{"compound": "gaseous PtO(OH)", "system": "name: hydroxooxoplatinum", "method": "ωB97M-V//ωB97X-D3(BJ)", "lowest-energy spin multiplicity": 2}
{"compound": "amorphous InGaZnO4 with a surface OH density of 6.9 nm⁻²", "system": "adsorbed product of the step O-H* + ZnEt2 → O-ZnEt* + C2H6, coverage 0.86 per nm²", "method": "r²SCAN on r²SCAN+rVV10 geometries", "remark": "one small patch, and a learned potential made the glass; the surface is metastable, as it has a lower form; the product may have lower forms", "vacuum level with the adsorbate relative to that of the adsorbate-free surface [eV]": 0.12}
{"compound": "non-crystalline In–Ga–Zn oxide with [In]:[Ga]:[Zn] = 3:1:1", "system": "O atom (bonded to 2 In and 2 Zn; 2.56 Å from the defect) at interstitial H (charge -1; as H on metal; nearest metals In at 1.9 Å, In at 1.9 Å, Ga at 2.7 Å, Zn at 3.0 Å and Zn at 3.0 Å)", "method": "r2SCAN", "remark": "such values missed their lab check; a learned potential made the glass; usually not the lowest form at this charge; includes a lasting rearrangement of the glass", "¹⁷O quadrupolar coupling constant C_Q [MHz]": -2.19, "quadrupolar asymmetry": 0.88}
{"compound": "thermal ALD of RhSi on Si-terminated MnP-type RhSi(011) (axes b < a < c) from Rh(acac)(CO)2, then SiH3CH3", "system": "doses: 10 Pa for 2 s then 100 Pa for 10 s, with 5 s purges, acac: acetylacetonate", "method": "a mean-field microkinetic model on r²SCAN+rVV10//rev-vdW-DF2 (worse than guessing on published processes)", "remark": "this model missed its lab check; growth from the precursor alone may be false; the precursor already loosens a ligand as it lands; the model has no sink for the precursor's carbon, so any that stays limits growth; no growth of RhSi, with solid SiO2 favoured; that may be false, as this functional puts deposition too far uphill; a gap in growth may be false, as a full layer can jam in the model", "net growth per cycle (GPC) of Rh at 400 °C [atoms/nm²]": 0.00, "net growth per cycle (GPC) of Si at 400 °C [atoms/nm²]": 0.00}
{"compound": "ZnSe", "space_group": "F-43m", "system": "Mg on Zn's site at the intrinsic stacking fault on (111), charge 0", "method": "HSE06 on r²SCAN geometries", "remark": "not checked against measurements", "ΔE_seg (site adjacent to the fault plane, nearest position, negative = segregation favored) [eV]": -0.022}
{"compound": "Heusler AlHfCu2", "space_group": "Fm-3m", "system": "r2SCAN structure", "method": "r2SCAN", "Sharvin conductance per unit area through the (001) plane [×10¹⁵ S/m²]": 0.589, "Sharvin conductance per unit area through the (110) plane [×10¹⁵ S/m²]": 0.629, "Sharvin conductance per unit area through the (111) plane [×10¹⁵ S/m²]": 0.672}
{"compound": "wurtzite-structure AlN containing 25 at.% magnesium and 12.5 at.% tantalum relative to total cations", "system": "stress-free, one quasi-random Al30Mg12Ta6N48 cell", "method": "HSE06", "remark": "this method missed its lab check", "calculated electronic band gap (counting any defect levels) [eV]": 2.84}
{"compound": "the bcc W(001) / 8.3 N atoms per nm² / bcc W(001) junction", "system": "listed from the bottom up, close-packed rows parallel", "method": "RPBE", "remark": "the same calculation in r2SCAN missed its lab check; an idealized interface", "work of separation W_sep at the weakest plane [J/m2]": 3.99}